Simulation summary

With r²SCAN with spin-orbit coupling, we obtain for BaCd<sub>2</sub>As<sub>2</sub> (P-3m1, trigonal) a valence-band-edge spin splitting calculated with r²SCAN of 0.000 meV, a valence-band-edge Rashba constant calculated with r²SCAN of 0.00 eV Å, a CB-edge spin splitting Δ<sub>c</sub> from r2SCAN of 0.000 meV, a CBM Rashba splitting parameter calculated with r²SCAN of 0.00 eV Å and a valley splitting at the valence band maximum (r2SCAN) of 0.000 meV.
With r²SCAN with spin-orbit coupling, we obtain for RbKCeTeO<sub>6</sub> (R3, rhombohedral) a valence-band-edge spin splitting calculated with r²SCAN of 8 meV, a valence-band-edge Rashba constant calculated with r²SCAN of 0.12 eV Å, a proportion of spin along one axis at the top of the valence band (r2SCAN meta-GGA) of 50 %, a CB-edge spin splitting Δ<sub>c</sub> from r2SCAN of 21 meV and a valley splitting at the valence band maximum (r2SCAN) of 0.000 meV.
Calculations on Bi2Te3 (R3m) with r²SCAN with spin-orbit coupling yield a valence-band-edge spin splitting calculated with r²SCAN of 149 meV, a CB-edge spin splitting Δ<sub>c</sub> from r2SCAN of 464 meV, a CBM Rashba splitting parameter calculated with r²SCAN of 0.03 eV Å and a valley splitting at the valence band maximum (r2SCAN) of 0.000 meV.
Calculations on Na<sub>2</sub>TlAgF<sub>6</sub> (R3, rhombohedral) with r²SCAN with spin-orbit coupling yield a valence-band-edge spin splitting calculated with r²SCAN of 34 meV, a CB-edge spin splitting Δ<sub>c</sub> from r2SCAN of 0.000 meV, a CBM Rashba splitting parameter calculated with r²SCAN of 0.01 eV Å and a valley splitting at the valence band maximum (r2SCAN) of 34 meV.